Computed values

compound  symmetry  case  theory  remark  gallium-69 contact hyperfine constant [MHz]  anisotropic part (A∥ − a_iso)/2 of the ⁶⁹Ga hyperfine interaction [MHz]
wurtzite GaN  P63mc  Be on Ga's site next to In on Ga's site, charge 0, spin 1/2, about C1 symmetry, nucleus: Ga with 4 N at 1.93 to 1.96 Å, 1.94 Å from the atom with the most spin  DD-PBE0 on HSE06 geometries  the isotropic part lacks core polarization  -91.8  -0.80